Computed values

According to DFT (r2SCAN), ZrMnAl (Imma) has an unscreened Drude plasma frequency ħω_p of 3.36 eV, a lowest principal unscreened plasma frequency of 2.91 eV, a first (lowest) plasmon energy of 16.24 eV, a LSPR quality factor −ε′/ε″ (λ = 633 nm) of 0.12, a percentage of solar radiation absorbed by an opaque slab of 44 % and a fraction of daylight transmitted by a 10-nm-thick film of 28 %.

According to DFT (r2SCAN), IrPd2Al3 (P4/mmm) has an unscreened Drude plasma frequency ħω_p of 6.08 eV, a lowest principal unscreened plasma frequency of 5.89 eV, a first (lowest) plasmon energy of 19.36 eV, a LSPR quality factor −ε′/ε″ (λ = 633 nm) of 0.60, a percentage of solar radiation absorbed by an opaque slab of 38 % and a fraction of daylight transmitted by a 10-nm-thick film of 49 %.

According to DFT (r2SCAN), HfZr6In5 (P2/m, No. 10) has an unscreened Drude plasma frequency ħω_p of 2.27 eV, a lowest principal unscreened plasma frequency of 1.99 eV, a first (lowest) plasmon energy of 14.40 eV, a percentage of solar radiation absorbed by an opaque slab of 43 %, a fraction of daylight transmitted by a 10-nm-thick film of 26 % and a hyperbolic bandwidth of 0.00 eV.

At the r²SCAN+rVV10 level, BiPdTe (Pmn21, No. 31) shows an unscreened Drude plasma frequency ħω_p of 4.39 eV, a lowest principal unscreened plasma frequency of 4.12 eV, a first (lowest) plasmon energy of 16.23 eV, a percentage of solar radiation absorbed by an opaque slab of 41 %, a fraction of daylight transmitted by a 10-nm-thick film of 19 % and a hyperbolic bandwidth of 0.00 eV.

According to DFT (r2SCAN), Nb3WMo (C2/m) has an unscreened Drude plasma frequency ħω_p of 7.07 eV, a lowest principal unscreened plasma frequency of 6.58 eV, a first (lowest) plasmon energy of 14.03 eV, a LSPR quality factor −ε′/ε″ (λ = 633 nm) of 0.14, a percentage of solar radiation absorbed by an opaque slab of 32 % and a fraction of daylight transmitted by a 10-nm-thick film of 18 %.

At the DFT (r2SCAN) level, La3GaGe (Pmmn, No. 59) shows an unscreened Drude plasma frequency ħω_p of 2.11 eV, a lowest principal unscreened plasma frequency of 1.35 eV, a first (lowest) plasmon energy of 12.19 eV, a percentage of solar radiation absorbed by an opaque slab of 44 %, a fraction of daylight transmitted by a 10-nm-thick film of 27 % and a hyperbolic bandwidth of 0.00 eV.

At the DFT (r2SCAN) level, SrPtZnGa2 (I-4m2) shows an unscreened Drude plasma frequency ħω_p of 5.86 eV, a lowest principal unscreened plasma frequency of 5.54 eV, a first (lowest) plasmon energy of 12.77 eV, a LSPR quality factor −ε′/ε″ (λ = 633 nm) of 0.84, a percentage of solar radiation absorbed by an opaque slab of 34 % and a fraction of daylight transmitted by a 10-nm-thick film of 43 %.

According to DFT (r2SCAN), HoAl (Pbcm, No. 57) has an unscreened Drude plasma frequency ħω_p of 2.35 eV, a lowest principal unscreened plasma frequency of 1.66 eV, a first (lowest) plasmon energy of 14.06 eV, a LSPR quality factor −ε′/ε″ (λ = 633 nm) of 0.17, a percentage of solar radiation absorbed by an opaque slab of 42 % and a fraction of daylight transmitted by a 10-nm-thick film of 25 %.